PBE run on double perovskite RuLa2LiO6, -2.25% biaxial strain parallel to (010) finished: largest Ru–ligand distance in the first coordination shell = 1.983 angstrom, strain along the (010) plane normal = 3.130 %
PBEsol run on Mo3Ru3Al5 [Cm], +1.2% biaxial strain in the (001) plane finished: largest Ru–ligand distance in the first coordination shell = 2.869 angstrom, strain along the (001) plane normal = -1.296 %